First-principles data

crystal & symmetry & functional & remark & result \\
\hline
zirconium molybdenum nitride (ZrMoN$_{2}$) & R$\bar{3}$m, #166 & GGA-PBEsol & - & DOS within ~0.2 eV of E$_{F}$ 0.528 states/eV per atom; average Fermi velocity 4.953 10⁵ m/s \\
SnSi3Ge4 & I-42m & HSE03 & doubtful: it includes the strain energy of another functional's geometry & energy relative to the I212121 ordering 0.680 meV atom⁻¹ \\